MS-PBEl gives Mg2Pd5Ag2Au3 [C2/m] (remark: doubtful: it includes the strain energy of another functional's geometry) a mixing enthalpy with respect to C2/m Mg2Pd5Au5 and C2/m Mg2Pd5Ag5 of -13.66 meV/atom.